{"compound": "C2 Ge3 Si3 Sn2", "space_group": "Cm, monoclinic", "method": "DFT (LDA)", "electronic density of states near the Fermi level (within about 0.4 eV) [states/eV per atom]": 0.182}
{"compound": "Mo1 Se2 Ta1 Te2", "system": "isolated sheet", "method": "DFT (PBEsol)", "remark": "doubtful", "electronic density of states near the Fermi level (within about 0.4 eV) [states/eV per atom]": 0.546}
{"compound": "Al18 Au1 Pd11", "space_group": "P31m, trigonal", "method": "MS2", "electronic density of states near the Fermi level (within about 0.4 eV) [states/eV per atom]": 0.231}
{"compound": "TaNb2N3", "space_group": "P-6m2", "system": "neutral N vacancy (next to 6 Nb), under +1.5% of biaxial strain in the (0001) plane, 24-atom cell", "method": "DFT (PBEsol)", "electronic density of states near the Fermi level (within about 0.4 eV) [states/eV per atom]": 0.339}
{"compound": "Cu7 Ni1", "space_group": "Fm3̄m, cubic", "system": "Ni_Cu (q = 0) defect (next to 12 Cu), 32-atom cell", "method": "SCAN", "electronic density of states near the Fermi level (within about 0.4 eV) [states/eV per atom]": 0.376}
{"compound": "GeSSe", "space_group": "P-3m1", "method": "WC", "electronic density of states near the Fermi level (within about 0.4 eV) [states/eV per atom]": 0.185}
{"compound": "Co3 Pt1 Si4", "space_group": "R3, rhombohedral", "method": "DFT (PBE)", "remark": "doubtful: the average over energy may be far from the value at the Fermi level itself, and can even change the other way", "electronic density of states near the Fermi level (within about 0.4 eV) [states/eV per atom]": 0.354}
{"compound": "InGa2N2Sb", "space_group": "Cm", "system": "neutral Sb-on-In antisite, 30-atom cell", "method": "DFT (r2SCAN)", "electronic density of states near the Fermi level (within about 0.4 eV) [states/eV per atom]": 0.161}
{"compound": "Mo1 Te4 W1", "space_group": "P2₁/m, monoclinic", "system": "Se_Te defect (site 3 of 4), 1 in 16", "method": "PBE+D3(BJ)", "electronic density of states near the Fermi level (within about 0.4 eV) [states/eV per atom]": 0.329}
{"compound": "Au1 Cu1 Sn2", "space_group": "P3m1, trigonal", "system": "Ag_Cu defect (site 3 of 3), 1 in 9", "method": "DFT (PBEsol)", "electronic density of states near the Fermi level (within about 0.4 eV) [states/eV per atom]": 0.328}
{"compound": "Cd1 Hg2 Ni6 Pb3", "space_group": "P6̄m2, hexagonal", "method": "DFT (PBE)", "electronic density of states near the Fermi level (within about 0.4 eV) [states/eV per atom]": 0.579, "formation energy referenced to the P6̄m2 phases of Ni₂CdPb and Ni₂HgPb [meV/atom]": -1.612}
{"compound": "ε-Ag₃Sn", "system": "Ag_Sn (q = 0) defect, 32-atom cell", "method": "DFT (PBEsol)", "electronic density of states near the Fermi level (within about 0.4 eV) [states/eV per atom]": 0.280}
{"compound": "Bi4 K1 Rb1", "space_group": "I4̄m2, tetragonal", "method": "r²SCAN+D3(BJ)", "electronic density of states near the Fermi level (within about 0.4 eV) [states/eV per atom]": 0.482}
{"compound": "In6 P1 Sb5", "space_group": "P3̄m1, trigonal", "method": "DFT (r2SCAN)", "electronic density of states near the Fermi level (within about 0.4 eV) [states/eV per atom]": 0.517}
{"compound": "Nb1 S2 Se2 W1", "space_group": "P3m1, trigonal", "method": "GFN1-xTB (tight binding)", "electronic density of states near the Fermi level (within about 0.4 eV) [states/eV per atom]": 0.537}
{"compound": "C3 N3 Nb1 Ti5", "space_group": "Cm, monoclinic", "system": "Se_N defect (next to 2 Nb and 4 Ti), 11.1% Se", "method": "DFT (r2SCAN)", "electronic density of states near the Fermi level (within about 0.4 eV) [states/eV per atom]": 0.337}
{"compound": "cubic PdSe₂", "method": "DFT (LDA)", "electronic density of states near the Fermi level (within about 0.4 eV) [states/eV per atom]": 0.550}
{"compound": "Ge1 Si1 Ta1 Ti1", "space_group": "Pmm2, orthorhombic", "system": "Ti_Ta (q = 0) defect, 32-atom cell", "method": "DFT (PBE)", "electronic density of states near the Fermi level (within about 0.4 eV) [states/eV per atom]": 0.529}
{"compound": "Ga3 Nb1", "space_group": "Fmmm, orthorhombic", "method": "PW91", "electronic density of states near the Fermi level (within about 0.4 eV) [states/eV per atom]": 0.211}
{"compound": "Hf1 N4 Ti1 Zr2", "space_group": "Pmm2, orthorhombic", "method": "DFT (r2SCAN)", "electronic density of states near the Fermi level (within about 0.4 eV) [states/eV per atom]": 0.347}
{"compound": "C8 Ta7 Zr1", "space_group": "I4/mmm, tetragonal", "system": "Va_Ta (q = 0) defect (site 3 of 3), 32-atom cell", "method": "DFT (PBEsol)", "electronic density of states near the Fermi level (within about 0.4 eV) [states/eV per atom]": 0.256}
{"compound": "Bi1 Li5", "space_group": "R32, rhombohedral", "method": "DFT (PBEsol)", "electronic density of states near the Fermi level (within about 0.4 eV) [states/eV per atom]": 0.398}
{"compound": "C3 Ge1 Si3 Sn1", "space_group": "P3m1, trigonal", "method": "GFN1-xTB (tight binding)", "electronic density of states near the Fermi level (within about 0.4 eV) [states/eV per atom]": 0.064}
{"compound": "Ga3 Pt5", "space_group": "Cmmm, orthorhombic", "system": "Va_Pt (q = 0) defect (next to 6 Ga and 6 Pt), 32-atom cell", "method": "DFT (r2SCAN)", "electronic density of states near the Fermi level (within about 0.4 eV) [states/eV per atom]": 0.306}
{"compound": "TiNiSi2", "space_group": "Pmn21", "method": "LDA (VWN)", "electronic density of states near the Fermi level (within about 0.4 eV) [states/eV per atom]": 0.414}
{"compound": "C1 Ge1 Si2", "space_group": "P3m1, trigonal", "system": "Si_Ge (q = 0) defect (site 1 of 2), 32-atom cell", "method": "DFT (LDA)", "electronic density of states near the Fermi level (within about 0.4 eV) [states/eV per atom]": 0.176}
{"compound": "C1 N2 Ta6", "space_group": "P3̄1m, trigonal", "method": "LAK", "electronic density of states near the Fermi level (within about 0.4 eV) [states/eV per atom]": 0.295}
{"compound": "Hf2 Mo1 Pb2 Zr1", "space_group": "C2/m, monoclinic", "system": "Zr_Pb (q = 0) defect, 36-atom cell", "method": "DFT (r2SCAN)", "electronic density of states near the Fermi level (within about 0.4 eV) [states/eV per atom]": 0.649}
{"compound": "C2 Mo1 Si1", "space_group": "P4̄m2, tetragonal", "system": "B_C defect, 6.25% B", "method": "DFT (r2SCAN)", "electronic density of states near the Fermi level (within about 0.4 eV) [states/eV per atom]": 0.565}
{"compound": "A15 Nb3Pb", "space_group": "Pm-3n", "method": "DFT (PBEsol)", "remark": "doubtful", "electronic density of states near the Fermi level (within about 0.4 eV) [states/eV per atom]": 1.045}
{"compound": "Ni1 Si1", "space_group": "Pmmn, orthorhombic", "system": "Al_Si defect, 25% Al", "method": "DFT (r2SCAN)", "electronic density of states near the Fermi level (within about 0.4 eV) [states/eV per atom]": 0.199}
{"compound": "A15 Nb₃Ge", "space_group": "Pm3̄n, cubic", "system": "Bi_Ge defect, 25% Bi", "method": "MS2", "remark": "doubtful", "electronic density of states near the Fermi level (within about 0.4 eV) [states/eV per atom]": 0.877}